Computed values

DFT-r2SCAN predicts that monoclinic Pt6Ca2P (C2/m) has a bulk resistivity times mean free path along the axis where the product is largest of 21.4 ×10⁻¹⁶ Ω m².
DFT-r2SCAN gives monoclinic Al3ZnCa2 (Cm) a bulk resistivity times mean free path along the axis where the product is largest of 25.7 ×10⁻¹⁶ Ω m².
DFT-r2SCAN predicts that orthorhombic CuCa2GeSi2 (Fmmm) has a bulk resistivity times mean free path along the axis where the product is largest of 101 ×10⁻¹⁶ Ω m².
DFT-r2SCAN gives monoclinic AlZn5Cu4 (C2/m) a bulk resistivity times mean free path along the axis where the product is largest of 14.4 ×10⁻¹⁶ Ω m².
DFT-r2SCAN predicts that tetragonal Rh2TiY (P4/mmm) has a bulk resistivity times mean free path along the axis where the product is largest of 14.5 ×10⁻¹⁶ Ω m².
DFT-r2SCAN predicts that BaSrNb2O6 (P4/mmm) has a bulk resistivity times mean free path along the axis where the product is largest of 15.6 ×10⁻¹⁶ Ω m².
DFT-r2SCAN predicts that SrAl12 (I4/mmm) has a bulk resistivity times mean free path along the axis where the product is largest of 10.2 ×10⁻¹⁶ Ω m².
DFT-r2SCAN gives tetragonal Pd2Ta5 (I4/mmm) a bulk resistivity times mean free path along the axis where the product is largest of 27.8 ×10⁻¹⁶ Ω m².